Calculated properties

At the CCSD(T)//ωB97X-D3(BJ) level, the gas-phase oxidative addition Rh(MeCp) + H2O → RhH(MeCp)(OH) (remark: the same calculation in ωB97M-V missed its lab check on transition metals' reaction enthalpies) shows a ΔrH(298 K) of -137.2 kJ/mol. At the ωB97M(2)//PBE0-D3(BJ) level, the gas-phase reaction ZrH4 + H2O → ZrH3(OH) + H2 (remark: not checked against measurements) shows a ΔH_rxn at 298 K of -208.6 kJ/mol.